Crystal & Space group & Theory & Field gradient Vzz (Mo) [×10²¹ V/m²] & Field gradient's asymmetry (Mo) & Quadrupole coupling size (Mo) [MHz] & Highest NQR line (Mo) [MHz] & Field gradient Vzz (Br) [×10²¹ V/m²] & Field gradient's asymmetry (Br) \\
\hline
triclinic MoBrCl$_{3}$ & P$\bar{1}$ & r2SCAN+U+rVV10 & 14.6 & 0.41 & 7.78 & 2.26 & -32.7 & 0.26 \\